{"formula": "Ga₀.₈₇₅Al₀.₁₂₅As/Ga₀.₃₇₅Al₀.₆₂₅As heterostructure grown on GaAs(001)", "xc": "HSE06 + SOC", "conduction band offset of the second layer with respect to the first layer [eV]": 0.227, "valence band offset of the first layer with respect to the second layer [eV]": 0.289, "calculated E_g(first layer) [eV]": 1.439, "calculated E_g(second layer) [eV]": 1.955}
{"formula": "InAs/InP0.5625As0.4375 heterostructure grown on InP0.5625As0.4375(001)", "xc": "HSE06 + SOC", "conduction band offset of the second layer with respect to the first layer [eV]": 0.264, "valence band offset of the first layer with respect to the second layer [eV]": 0.296, "calculated E_g(first layer) [eV]": 0.316, "calculated E_g(second layer) [eV]": 0.876}
{"formula": "Ge₀.₁₅₆₂₅Si₀.₈₄₃₇₅/Si₀.₈₇₅Ge₀.₀₃₁₂₅Sn₀.₀₉₃₇₅ heterostructure grown on Si(001)", "xc": "HSE06 + SOC", "conduction band offset of the second layer with respect to the first layer [eV]": -0.061, "valence band offset of the first layer with respect to the second layer [eV]": -0.262, "calculated E_g(first layer) [eV]": 1.001, "calculated E_g(second layer) [eV]": 0.678}
{"formula": "Si0.21875Ge0.75Sn0.03125/Ge on Ge(001)", "xc": "HSE06 + SOC", "conduction band offset of the second layer with respect to the first layer [eV]": -0.005, "valence band offset of the first layer with respect to the second layer [eV]": -0.117, "calculated E_g(first layer) [eV]": 0.838, "calculated E_g(second layer) [eV]": 0.716}
{"formula": "Pb₀.₅Sr₀.₅SnO₃/LaInO₃ heterostructure grown on NdScO₃(001)", "xc": "a dielectric-dependent hybrid + SOC", "remark": "this method failed a lab check: barrier for electrons", "conduction band offset of the second layer with respect to the first layer [eV]": 1.266}
{"formula": "SrTi0.75Sn0.25O3/Bi0.5La0.5ScO3 heterostructure grown on Bi0.5La0.5ScO3(001)", "xc": "a dielectric-dependent hybrid + SOC", "remark": "this method failed a lab check: barrier for electrons", "conduction band offset of the second layer with respect to the first layer [eV]": 0.792}
{"formula": "InAs/Ga₀.₆₈₇₅In₀.₃₁₂₅Sb heterostructure grown on AlAs₀.₀₆₂₅Sb₀.₉₃₇₅(110)", "xc": "HSE06 + SOC", "conduction band offset of the second layer with respect to the first layer [eV]": 0.857, "valence band offset of the first layer with respect to the second layer [eV]": -0.668, "calculated E_g(first layer) [eV]": 0.204, "calculated E_g(second layer) [eV]": 0.394}
{"formula": "Cd₀.₅Mg₀.₅S₀.₄₃₇₅Se₀.₅₆₂₅/Cd₀.₃₇₅Hg₀.₆₂₅S heterostructure grown on Zn₀.₀₆₂₅Mg₀.₉₃₇₅Se(001)", "xc": "HSE06 + SOC", "conduction band offset of the second layer with respect to the first layer [eV]": -1.243, "valence band offset of the first layer with respect to the second layer [eV]": -0.450, "calculated E_g(first layer) [eV]": 2.608, "calculated E_g(second layer) [eV]": 0.914}